{"formula": "Ge8S3SeTe4", "sg": "Cm", "xc": "PBEsol", "shear modulus (Hill average) [GPa]": 23.10, "Young's modulus (Hill average) [GPa]": 58.18, "Poisson's ratio (Hill average)": 0.259}
{"formula": "YRuGa5", "sg": "P4/mmm", "xc": "HISS", "density of states within about 0.4 eV of the Fermi level [states/eV per atom]": 0.278}
{"formula": "NiPtSi4", "sg": "P4/mmm", "xc": "MACE-MPA-0 (machine-learned potential)", "volume [Å³ per atom]": 15.0}
{"formula": "Ti4SiN2", "sg": "Cmcm", "case": "C substituting for N, 1 in 12", "xc": "r2SCAN+D3(BJ)", "density of states within about 0.4 eV of the Fermi level [states/eV per atom]": 0.475}